DFT results

Ru$_2$CoPt$_4$Al [P4/mmm, #123] | HISS (remark: not the ground state) | density of states within about 0.2 eV of the Fermi energy: 0.407 states/eV per atom | spin polarization around the Fermi energy: 23.32 % | largest local spin magnetic moment μ$_{spin}$: 2.571 μB
Sc$_3$RuIr$_2$Al$_3$ [P-62m, #189], uniaxially strained by -1.2% along [0001] | BLYP (remark: doubtful) | density of states within about 0.2 eV of the Fermi energy: 0.788 states/eV per atom
Fe$_4$Pt$_4$Ni [I4/mmm, #139] | DFT (r2SCAN) | density of states within about 0.2 eV of the Fermi energy: 0.845 states/eV per atom | spin polarization around the Fermi energy: -64.94 % | largest local spin magnetic moment μ$_{spin}$: 3.126 μB
Pd$_4$Zn$_3$Al [I4/mmm, #139] | DFT (r2SCAN) | density of states within about 0.2 eV of the Fermi energy: 0.348 states/eV per atom
Mo$_2$As$_3$ [C2/m, #12] | DFT-PBEsol | density of states within about 0.2 eV of the Fermi energy: 0.397 states/eV per atom
Sr$_2$HfSnS$_6$ [P4mm, #99] | DFT-PBEsol | density of states within about 0.2 eV of the Fermi energy: 0.110 states/eV per atom
Ni$_3$Ga [Fm-3m, #225] | DFT (r2SCAN) (remark: doubtful) | density of states within about 0.2 eV of the Fermi energy: 0.742 states/eV per atom
Co$_3$PtNi$_2$ [P2/m, #10], uniaxially strained by +2.25% along [010] | DFT (r2SCAN) | density of states within about 0.2 eV of the Fermi energy: 0.780 states/eV per atom | spin polarization around the Fermi energy: -65.11 % | largest local spin magnetic moment μ$_{spin}$: 2.071 μB | strain energy: 6.356 meV atom⁻¹ | applied uniaxial stress (σ > 0 for tension): 7.385 GPa